Compound; Space group; Functional; DOS near EF (about ±0.2 eV) [states/eV per atom]
In₄NPAs₂; R3m, #160; HISS; 0.039
V₅Fe; Cmmm, #65; HSE03+SOC; 0.727